Simulation summary

Crystal & Symmetry & Method & Remark & Calculated energy gap [eV] \\
\hline
AgCu2VSe4 & P-42m, tetragonal & hybrid DFT (HSE06) & - & 1.6 \\
C16H12CdCl2N4O2 & C2/c, monoclinic & hybrid DFT (HSE06) & - & 4.1 \\
SrCaZr8(PO4)12 & P-1, triclinic & hybrid DFT (HSE06) & - & 6.3 \\
RbSbS2 & P-1, triclinic & hybrid DFT (HSE06) & - & 2.7 \\
ZnCrF5 & C2/c, monoclinic & r²SCAN+U & - & 3.0 \\
LuHI2 & P6_3/mmc, hexagonal & hybrid DFT (HSE06) & - & 3.7 \\
AgSb4 & P2_1/c, monoclinic & hybrid DFT (HSE06) & - & 0.0 \\
CuPtSbO6 & P-31c & hybrid DFT (HSE06) & - & 0.3 \\
FrAs2 & C2/m & hybrid DFT (HSE06) & - & 1.0 \\
ordered YAs0.5P0.5 & R-3m, rhombohedral & DFT (r2SCAN) & - & 0.0 \\
C30H22N8O2 & P-1, triclinic & hybrid DFT (HSE06) & - & 2.5 \\
SmPdTl & P-62m, hexagonal & DFT (r2SCAN) & 4f levels left out & 0.0 \\
YPt7Ge2 & I4/mmm, tetragonal & DFT (r2SCAN) & - & 0.0 \\
CsNdSnS4 & P2_1/m, monoclinic & hybrid DFT (HSE06) & 4f levels left out & 3.0 \\
Sr2HfTaO6 & Fm-3m & DFT (r2SCAN) & - & 0.0 \\
Zn2VO4 & Imma, orthorhombic & GW (G0W0 from r²SCAN) & - & 1.6 \\
K4PaTa3O12 & Im-3m, cubic & hybrid DFT (HSE06) & - & 4.1 \\
TlTmSnBr6 & P312 & hybrid DFT (HSE06) & 4f levels left out & 3.9 \\
PbSn2Po3 & Immm, orthorhombic & hybrid DFT (HSE06) & - & 0.0 \\
Ba2PtNpO6 & C2/m, monoclinic & hybrid DFT (HSE06) & - & 2.1 \\
NaCu3Ru4O12 & Im-3, cubic & hybrid DFT (HSE06) & - & 0.0 \\
VCrB & Pnma, orthorhombic & DFT (r2SCAN) & - & 0.0 \\
In4SnGeSe8 & R3m, rhombohedral & hybrid DFT (HSE06) & - & 0.0 \\
K6Fe3Br14 & P1, triclinic & r²SCAN+U+rVV10 & - & 0.9 \\